Compound & Symmetry & Case & Method & Remark & Result \\
\hline
cubic Ir & Fm-3m & Si-O complex (substitutional Si and off-center substitutional O on two Ir sites), 108-site supercell, 4.26 Å apart, on lattice sites 4.72 Å apart, sharing 1 host neighbour, O beside 3 Ir & PBEsol on rescaled r²SCAN geometries & the same calculation in r2SCAN missed its lab check on indium's pairs in Cu and Ag; may include binding to the vacancy beside O; the interaction reaches far, so further shells and periodic images may matter & binding energy (positive for attraction) 0.083 eV \\
hydroxylated (001) surface of monoclinic HfO2 with 7.6 bridging OH groups per nm² & - & band of the O-H stretch of OH bonded to two Hf (4 modes per cell), 1.1 nm² cell & rev-vdW-DF2 & - & average interatomic distance in the bonds that stretch 0.971 Å \\